{"formula": "RuPt2", "sg": "Immm", "xc": "r2SCAN", "average imaginary part of the interband relative permittivity (800–2500 nm)": 77}
{"formula": "Lu2TiO5", "sg": "Cmcm", "xc": "HSE06", "calculated direct band gap [eV]": 4.87, "calculated band gap including spin-orbit coupling [eV]": 4.78, "calculated lowest direct energy gap with spin–orbit effects [eV]": 4.85}
{"formula": "Gd2AgHg", "sg": "Fm-3m", "xc": "r2SCAN", "reflectivity at 450 nm [%]": 41, "reflectivity at 550 nm [%]": 49, "reflectivity at 633 nm [%]": 47, "reflectivity at 650 nm [%]": 47}
{"formula": "Mg4CuGa", "sg": "C2/c", "xc": "r2SCAN", "3d orbital population per Cu atom (occupied states)": 9.8, "copper 3d band centre (filled states only, Fermi level at zero) [eV]": -3.51, "4s orbital population per Ga atom (occupied states)": 1.7, "gallium 4s band centre (filled states only, Fermi level at zero) [eV]": -6.24, "4p orbital population per Ga atom (occupied states)": 3.7, "gallium 4p band centre (filled states only, Fermi level at zero) [eV]": -2.42}
{"formula": "RbMgInBr6", "sg": "P-31c", "xc": "r2SCAN+rVV10", "in-plane (ab) hole effective mass [m₀]": 3.0, "m*_h,∥c [m₀]": 24}
{"formula": "ordered Hf0.75Zr0.25N", "sg": "Pm-3m", "xc": "r2SCAN", "heat of formation [eV/atom]": -1.89}
{"formula": "Zr2Ru3Ga2", "sg": "C2/m", "xc": "r2SCAN", "main component V_zz of the EFG tensor at Zr [×10²¹ V/m²]": 6.55, "quadrupole asymmetry parameter for zirconium": 0.45, "magnitude of e²qQ/h at the Zr site [MHz]": 27.9, "highest-frequency Zr NQR line [MHz]": 8.06, "main component V_zz of the EFG tensor at Ga [×10²¹ V/m²]": -8.61, "quadrupole asymmetry parameter for gallium": 0.09}
{"formula": "Rb11O5Br", "sg": "C2/m", "xc": "r2SCAN+rVV10 shifted to the HSE06 gap", "static refractive index n(0)": 1.84, "ε_∞": 3.40, "index of refraction at 589 nm": 2.16, "static electronic birefringence": 0.254, "Δn at 589 nm": 0.625, "photon energy hν at the 1 per micron onset of direct absorption [eV]": 1.90}